Calculated properties

Calculations on Al2NP (space group R3m) (-1.5% biaxial strain in the (0001) plane) with PET-OMat-S (machine-learned potential) yield a strain energy per atom of 4.184 meV per atom and a mean in-plane stress σ_∥ (positive = tensile) of -3.074 GPa.

With MACE-MPA-0 (machine-learned potential), we obtain for Mg2CdHgSe4 (space group Pm) (+0.5% biaxial strain in the (100) plane) a strain energy per atom of 0.248 meV per atom and a mean in-plane stress σ_∥ (positive = tensile) of 0.263 GPa.

With HSE12s, we obtain for Sc2Ge (space group P4/nmm) a cell volume per atom of 20.7 Å3/atom.

Calculations on tungstenite (WS2) (space group P63/mmc) (+0.75% uniaxial strain along [11-20]) with DFT (LDA) yield a computed minimum direct energy gap of 1.840 eV. Measurements on unstrained WS2 (P63/mmc) find a smallest direct gap of 1.98 eV (300 K, A exciton transition energy, exciton binding not added).

With SevenNet-0 (machine-learned potential), we obtain for TaIr5 (space group Cmmm) (+1.5% biaxial strain in the (001) plane, other dimensions held) a min. optical phonon freq. at Γ (imag. as negative) of -29.90 1/cm.

Calculations on GeSi5 (space group I-4m2) (at 3 GPa) with DFT-r2SCAN yield a ΔV/V_0 of -2.974 %.

Calculations on CdAs2 (space group I4122) (-2% biaxial strain in the (001) plane) with DFT-PBEsol (remark: without LO-TO splitting) yield a highest Γ-point phonon frequency of 255 1/cm.

With DFT-HSE06, we obtain for D019 Ni3Sn (+1.2% uniaxial strain along [1-100]) (remark: without LO-TO splitting) a highest Γ-point phonon frequency of 264 1/cm.

With PET-OMat-S (machine-learned potential), we obtain for CsNa2Au3 (space group P4/mmm) (remark: without LO-TO splitting) a highest Γ-point phonon frequency of 178 1/cm.

With DFT-HSE06, we obtain for Ga3AlP2Sb2 (space group Cmm2) (on the lattice of Ga3AlP2As2) a computed bandgap of 0.98 eV.

Calculations on Ti3Co2Cu (space group P4/mmm) (-3% biaxial strain in the (001) plane) with DFT-PBEsol yield a magnetization M of 0.24 μB per atom.

With DFT-r2SCAN, we obtain for MnPSe (space group Pmn21) a cell volume per atom of 14.5 Å3/atom.

With vdW-DF2, we obtain for LiBS2 (space group I-42d) an average electron effective mass of 0.45 mₑ.

With DFT-PBEsol, we obtain for HfCu3Se3S (space group R3m) a cell volume per atom of 21.5 Å3/atom.

Calculations on Na2Hf2O5 (space group C2/m) (-0.75% uniaxial strain along [100]) with r²SCAN+D3(BJ) yield an average high-frequency dielectric constant of 2.920 and an orientationally averaged refractive index in the long-wavelength limit of 1.709.

Calculations on Au4PdSn3 (space group Pmm2) with DFT (LDA) (remark: doubtful: it relaxed to a cell whose proportions differ from the given one's by over 8%) yield a ΔE_f of -0.01 eV/atom.